formula  space group  system  theory  cohesive energy per atom [eV/atom]  experiment
tetragonal Hf3Si2  No. 127  -  r²SCAN  6.53  -
monoclinic AlCaN3Si  No. 9  -  r2SCAN+rVV10  5.78  -
β-K2SO4-type Ba2O4Si  -  using the r²SCAN-relaxed structure  diffusion Monte Carlo  6.10  -
B2 AgSc  -  -  r2SCAN+rVV10  3.95  -
tetragonal La2O2Te  No. 139  -  r²SCAN  6.46  -
KAl3(SO4)2(OH)6  R-3m  -  r²SCAN  4.74  -
orthorhombic I3KO13V2  No. 46  -  r2SCAN+rVV10  4.06  -
cubic B6La  No. 221  -  r²SCAN  6.47  cohesive energy 6.249 eV per atom (atomisation enthalpy at 298 K, laser-induced fluorescence)
W5B21  P63/m  -  r²SCAN  6.74  -
monoclinic LaO4P  -  -  r²SCAN  6.40  -
cubic H2Lu  -  -  r²SCAN  3.74  -
kamiokite (Fe2Mo3O8)  -  -  r2SCAN+rVV10  5.83  -
Pb2V2O5(SeO3)2  P-1  -  r²SCAN  4.71  -
half-Heusler PtSnTi  -  using the r²SCAN-relaxed structure  RPA  5.39  -
hemimorphite (Zn4Si2O7(OH)2·H2O)  -  -  r2SCAN+rVV10  4.62  -
trigonal Bi4GeTe7  No. 164  -  r²SCAN  2.63  -